HSE06 predicts that Tc on Zr's site in monoclinic ZrO2 (space group P21/c) (charge +1, spin 1, about C1 symmetry, nucleus: Zr with 7 O at 2.04 to 2.28 Å, 3.43 Å from the atom with the most spin) (remark: hardly checked against measurements for such a metal; the isotropic part lacks core polarization) has an anisotropic component (A∥ − A<sub>iso</sub>)/2 of the ⁹¹Zr hyperfine tensor of -0.75 MHz.
HSE06 gives a substitutional lanthanum impurity at the hafnium site in HfZrO<sub>4</sub> (space group Pc) (polar orthorhombic phase, Hf and Zr in alternate (001) planes, charge +1, spin 1, about C1 symmetry, nucleus: Zr with 7 O at 2.03 to 2.28 Å, 8.3 Å from the atom with the most spin) (remark: a lower, rearranged state exists; the defect's images may have set the spin's place; the isotropic part lacks core polarization) an anisotropic component (A∥ − A<sub>iso</sub>)/2 of the ⁹¹Zr hyperfine tensor of -2.78 MHz.